With LDA on rescaled PBEsol geometries, we obtain for the [112̄]-oriented open step edge on the (111) face of nickel (Ni) (space group Fm3̄m) (single-layer height, without reconstruction) (remark: not checked against measurements; fitted to a few narrow terraces) a prefactor A of the repulsive energy per unit length A/w² between steps a distance w apart of 161 meV Å.